DFT results

Q: What does ωB97X-D3(BJ) give for the gas-phase ligand exchange W(CH3)6 + AlCl3 → W(CH3)5Cl + Al(CH3)Cl2?
A: The W-Cl distance (new bond in the first product) is 2.32 Å, the W-Cl Mayer bond order (new bond in the first product) is 1.06, the Hirshfeld charge on the W in the first product is 0.63 e, the Al-C distance (new bond in the second product) is 1.93 Å, the Al-C Mayer bond order (new bond in the second product) is 1.13 and the Hirshfeld charge on the Al in the second product is 0.56 e.

Q: What does ωB97X-D3(BJ) give for the bimolecular gas-phase exchange WBr5 + SiCl4 → WBr4Cl + SiBrCl3?
A: The W-Cl distance (new bond in the first product) is 2.21 Å, the W-Cl Mayer bond order (new bond in the first product) is 1.25, the Hirshfeld charge on the W in the first product is 0.41 e, the Si-Br distance (new bond in the second product) is 2.18 Å, the Si-Br Mayer bond order (new bond in the second product) is 1.25 and the Hirshfeld charge on the Si in the second product is 0.32 e.

Task: estimate the ωB97X-D3(BJ) result for the reactant complex of the gas-phase protolysis WO2Cl2 + (CH3)2NNH2 → WO2(CH3N(CH3)NH)Cl + HCl (singlet).
Answer: W-Cl distance (bond that the reaction breaks) 2.35 Å, W-Cl Mayer bond order (bond that the reaction breaks) 0.91, H-N distance (bond that the reaction breaks) 1.02 Å, H-N Mayer bond order (bond that the reaction breaks) 0.97, W-N distance (bond that the reaction forms) 2.30 Å and W-N Mayer bond order (bond that the reaction forms) 0.51

Q: What does ωB97X-D3(BJ) give for the transition state for gas-phase ligand exchange between WO(CH3)Cl3 and Al(CH3)3 to give WO(CH3)2Cl2 and Al(CH3)2Cl (singlet path, step 2 of 2)?
A: The W-Cl distance (bond that the reaction breaks) is 2.93 Å, the W-Cl Mayer bond order (bond that the reaction breaks) is 0.28, the Al-C distance (bond that the reaction breaks) is 2.38 Å, the Al-C Mayer bond order (bond that the reaction breaks) is 0.28, the W-C distance (bond that the reaction forms) is 2.22 Å and the W-C Mayer bond order (bond that the reaction forms) is 0.89.

Task: estimate the ωB97X-D3(BJ) result for the gas-phase insertion pathway from WCl5 + GeH2 to W(GeH2Cl)Cl4.
Answer: W-Cl distance (reacting bond in the first reactant) 2.30 Å, W-Cl Mayer bond order (reacting bond in the first reactant) 1.10 and Hirshfeld charge on the W in the first reactant 0.51 e

Task: estimate the ωB97X-D3(BJ) result for the transition state for gas-phase ligand exchange between WH3(O)Cl and SiH4 to give WH4(O) and SiH3Cl (singlet path).
Answer: W-Cl distance (breaking bond) 2.46 Å, W-Cl Mayer bond order (breaking bond) 0.55, Si-H distance (breaking bond) 1.71 Å, Si-H Mayer bond order (breaking bond) 0.43, W-H distance (forming bond) 1.80 Å and W-H Mayer bond order (forming bond) 0.49

Task: estimate the ωB97X-D3(BJ) result for the gas-phase protolysis WH2Cl3 + H2 → WH3Cl2 + HCl (remark: a structure keeps a stray imaginary mode).
Answer: W-Cl distance (reacting bond in the first reactant) 2.26 Å, W-Cl Mayer bond order (reacting bond in the first reactant) 1.14 and Hirshfeld charge on the W in the first reactant 0.44 e

Q: What does ωB97X-D3(BJ) give for an intermediate of the gas-phase ligand exchange WO2Cl2 + In(CH3)3 → WO2(CH3)Cl + In(CH3)2Cl (singlet, whose only reacting bonds are the old W-Cl and the new W-C)?
A: The W-Cl distance (bond that the reaction breaks) is 2.33 Å, the W-Cl Mayer bond order (bond that the reaction breaks) is 1.00, the In-C distance (bond that the reaction breaks) is 2.84 Å, the In-C Mayer bond order (bond that the reaction breaks) is 0.14, the W-C distance (bond that the reaction forms) is 2.22 Å and the W-C Mayer bond order (bond that the reaction forms) is 0.92.